First-principles data

r²SCAN predicts that orthorhombic CaCuGe$_2$ (space group Cmcm, No. 63) has a cell volume per atom of 19.1 Å³/atom.
r2SCAN+rVV10 gives In4Bi5 (space group C2/m) a mean Bader charge on indium atoms of 0.15 e and a mean Bader charge on bismuth atoms of -0.12 e.
r²SCAN predicts that Mg12InGa3 (space group P4/mmm) has a distance between the nearest magnesium and gallium atoms of 3.04 Å, a first-neighbor distance r(Mg–Mg) of 3.05 Å and a distance between the nearest magnesium and indium atoms of 3.08 Å.
r²SCAN gives the 119Sn Mössbauer spectrum of tetragonal Ga$_5$SnZn (space group P4/mmm, No. 123) a chemical isomer shift of tin relative to SnO$_2$ or CaSnO$_3$ of 2.58 mm/s, a Sn Mössbauer ΔE$_Q$ of 0.18 mm/s, a zz component of the Sn electric-field-gradient tensor in its principal axis system of -2.23 ×10²¹ V/m² and an EFG asymmetry (Sn) of 0.00.
r²SCAN predicts that tetragonal Nb$_5$P$_4$Pd$_4$ (space group I4/m, No. 87) has a mean Bader basin volume V$_{Bader}$ of Nb of 14.2 Å3, a mean Bader basin volume V$_{Bader}$ of Pd of 15.6 Å3 and a mean Bader basin volume V$_{Bader}$ of P of 15.6 Å3.
r²SCAN predicts that Ta5Nb4Pd2 (space group C2/m) has an ε$_2$^inter(3 eV) of 16 and an ε$_2$^inter(5 eV) of 14.
r2SCAN+U predicts that AlCrF6 (space group P-31c) has an antiferromagnetic ordering temperature of 1.2 K, a magnetic ordering temperature in the mean-field approximation of 1.6 K, a Curie–Weiss temperature of 0.58 K, a width of the magnon spectrum of 0.37 meV and a largest spin-wave velocity of 0.068 km/s.
r²SCAN gives tetragonal Al$_{14}$V (space group P4$_2$/mnm, No. 136) a ΔH$_f$ of 0.00 eV per atom.
r²SCAN gives langasite-type calcium niobium gallium silicate a valence-band separation E$_{v1}$ − E$_{v2}$ of 0.00 eV.
r²SCAN gives tetragonal Ge$_4$MgPd$_3$Sr$_2$ (space group P$\bar{4}$m2, No. 115) a ΔH$_f$ of -0.64 eV per atom.
r²SCAN gives tetragonal NbSb$_2$Ti$_5$ (space group P$\bar{4}$m2, No. 115) a calculated band-gap energy (incl. SOC) of 0.00 eV.
r²SCAN gives CoNi2B (space group Cmcm) a bulk modulus B of 233 GPa.